Computed values

Compound; Space group; Case; Theory; Remark; Result
Ta2NbVO10 (tantalum niobium vanadium oxide); Amm2, no. 38; neutral vanadium interstitial, 28-atom simulation cell; SCAN; doubtful; computed widest gap near the Fermi level 1.422 eV
H2O6P2Zr; -; nanosheet; HSE06; -; "computed widest gap near the Fermi level 6.158 eV; computed gap between filled and empty levels 6.158 eV"
MgNiP2O7; C2; N substituting for O (site 1 of 4), 1 in 21; HSE06; -; "computed widest gap near the Fermi level 3.023 eV; computed gap between filled and empty levels 2.241 eV; net spin moment of the cell 7 μB; largest spin moment on one atom 1.776 μB"
YSc5InN7 (yttrium scandium indium nitride); Cm, no. 8; neutral yttrium-on-scandium antisite defect (Y_Sc) (site 3 of 5), 28-atom simulation cell; PBE0-1/3; -; "computed widest gap near the Fermi level 2.883 eV; computed gap between filled and empty levels 2.883 eV"